First-principles data

formula & symmetry & case & functional & remark & result \\
\hline
Ti1 W1 & No. 11 & neutral V$_{Ti}$ center, calculated in a cell of 32 atoms & r2SCAN meta-GGA & - & avg. 1NN radial relaxation around the defect (+ outward, − inward) -0.038 Å; maximum change in position of a host atom 0.257 Å \\
NaBiS2 & R-3m & (11-20) surface, 8.1 Å film & optB88-vdW & - & electron affinity χ 3.14 eV \\
Al1 As3 Ga2 & No. 44 & - & optB88-vdW & - & calculated minimum direct band gap 0.613 eV \\
fluorite-type strontium fluoride & - & Y$_{Sr}$ center, 1-in-8 replacement & DFT (PBEsol) & doubtful & total spin moment per cell 0.111 μ_B; largest atomic spin magnetic moment 0.003 μ_B \\
fergusonite YNbO4 & C2/c & (110) surface, 9.5 Å film & DFT (PBEsol) & - & average nearest-neighbor distance ⟨d$_{NN}$⟩ 1.943 Å; film thickness (nucleus to nucleus) 8.534 Å; smallest interatomic separation 1.833 Å \\
B2 Co1 Ni1 & No. 11 & (100) face, film thickness 11.1 Å & PET-OMat-S (machine-learned potential) & - & surface formation energy 2.40 J/m² \\
ordered Sn$_{0.2}$Ge$_{0.8}$S$_{0.2}$Te$_{0.8}$ & No. 8 & Sb$_{Te}$ center (site 4 of 4), 1-in-12 replacement & DFT-LDA & - & substitution energy E$_{sub}$ 0.51 eV \\
Hf2 S5 Se1 Zr1 & No. 156 & Cl$_{Se}$ center, 1-in-4 replacement & r2SCAN+D3(BJ) & - & calculated largest energy gap near the Fermi level 1.111 eV; calculated energy separation between the highest filled and lowest empty states 0.000 eV \\
ordered Sn$_{0.375}$Ge$_{0.625}$ & No. 160 & neutral V$_{Ge}$ center (site 4 of 5), Ge-rich environment, 32 atoms per supercell & DFT-LDA & doubtful: it includes the strain energy of another functional's geometry & energy of formation 1.89 eV \\
As5 Ga7 P1 Sb1 & No. 8 & neutral P$_{As}$ center (site 3 of 5), calculated in a cell of 42 atoms & HSE06 hybrid DFT & - & calculated largest energy gap near the Fermi level 0.526 eV; calculated energy separation between the highest filled and lowest empty states 0.526 eV \\
Ta5MoC6 & C2/m & (100) surface, 9.4 Å film & r2SCAN meta-GGA & - & electronic DOS in a window of about ±0.2 eV centered on the Fermi energy 0.268 states/eV per atom \\
Ag1 Au1 & No. 166 & (11$\bar{2}$0) face, film thickness 5.8 Å & WC & doubtful: it includes the strain energy of another functional's geometry & surface formation energy 1.16 J/m² \\